DFT results

[DFT-r2SCAN] polar orthorhombic ZrO2, substitutional platinum impurity at the zirconium site: Q_Bader(Pt), q = +2 = 1.94 e, Q_Bader(Pt), q = +1 = 1.79 e, Q_Bader(Pt), q = 0 = 1.62 e, Q_Bader(Pt), q = -1 = 1.31 e, Q_Bader(Pt), q = -2 = 0.89 e, Q_Bader(Pt), q = -4 = 0.05 e